Computed values

Q: What does rev-vdW-DF2 give for the band of the C-H stretch of CH bonded to two C and Ru (the higher in wavenumber of 2 such; one mode per cell) at the reacting site after the step Ru(chd)(CO)3 → Ru(chd)(CO)2* + CO (chd = 1,3-cyclohexadiene) on hydroxylated α-cristobalite SiO2(101) (single silanols, 4.9 OH/nm²) (1.6 nm² supercell) (remark: such values missed their lab check in r2SCAN+rVV10; the product may have lower forms)?
A: The harmonic vibrational frequency is 3094 cm-1.